Simulation summary

crystal & space group & functional & ΔHf [eV per atom] \\
\hline
Y6SiP2S3 & C2/m & r2SCAN meta-GGA & -2.0 \\